Calculated properties

Si: silicon with 1 Cu and 1 Li added, in charge state +1, structure 2d4bb4 by PBEsol → energy from the start -1.00 eV
HfO2: monoclinic HfO2 with 1 Cu, 1 F and 1 H added, and 1 O removed, in charge state +1, structure 0a8687 by r2SCAN meta-GGA → energy from the start -1.33 eV